Simulation summary

Ba2Au4ZnIn3 (P-4m2) by r2SCAN meta-GGA → ρ 9.54 g/cm3
Sn₃GaPd₄Ba₂ (P-4m2) by r2SCAN meta-GGA → ρ 7.85 g/cm3
Ba2Rh4BiSb3 (P-4m2) by r2SCAN meta-GGA → ρ 8.85 g/cm3
Fe6Si5 (C2/m) by r2SCAN meta-GGA → ρ 6.16 g/cm3
SnPtBa₂ (P2₁/m) by r2SCAN meta-GGA (remark: elastically unstable) → ρ 6.89 g/cm3
ScCuCaSeS₂ (Cmcm) by r2SCAN meta-GGA (remark: elastically unstable) → ρ 4.00 g/cm3
Zn5Ga (P4/mmm) by r2SCAN meta-GGA (remark: elastically unstable) → ρ 7.40 g/cm3
ZnAu₂Ag₆ (C2/m) by r2SCAN meta-GGA → ρ 11.9 g/cm3
delafossite CoCuO₂ (R-3m) by r2SCAN+U → ρ 6.54 g/cm3
Sn₄AgPt₃Ba₂ (P-4m2) by r2SCAN meta-GGA → ρ 9.69 g/cm3
Ta₂SnSrO₇ (I-4m2) by r2SCAN meta-GGA → ρ 6.91 g/cm3
Ca2ZnGa7 (P-4m2) by r2SCAN meta-GGA → ρ 5.41 g/cm3